Simulation summary

| crystal | symmetry | case | theory | remark | ionization potential [eV] |
|---|---|---|---|---|---|
| SnCsS3 | - | thin (110)-oriented layer, about 7 Å thick, with Se for the outermost S | hybrid DFT (HSE06) | - | 5.73 |
| Sb6S4Se2Te3 | - | S(Se)^× defect (3-fold site) in a sheet, 30-atom cell | GAM | doubtful | 4.88 |
| (001)-oriented monoclinic TiCsTe2 surface | C2/c, No. 15 | 8.8 Å film | DFT (PBEsol) | - | 4.13 |
| In2ZrCl6 | C2/m | (001) surface, 11.5 Å film | SOGGA | - | 6.56 |
| ZrPtSSe3 | Pm | sheet, 1 layer | rVV10 | doubtful | 5.57 |
| trigonal tristrontium dibismuthide (Sr3Bi2) | P-3m1, No. 164 | (11-20) slab, 14.1 Å film | WC | - | 3.28 |
| (11-20)-oriented trigonal In4N3As surface | P3m1, No. 156 | 3.7 Å film | N12 | - | 5.02 |
| (010)-oriented monoclinic RhSbO4 surface | P21/c, No. 14 | 6.9 Å film | MS-PBEl | - | 6.26 |